Simulation summary

1. TaAgO3 (R-3c, rhombohedral): PBE mean electronic relative permittivity 6.762, long-wavelength refractive index (mean over directions) 2.600
2. NbLuO4 (P2/c, monoclinic), (001) surface, 10.4 Å thick: PBEsol surface energy 1.0 J/m²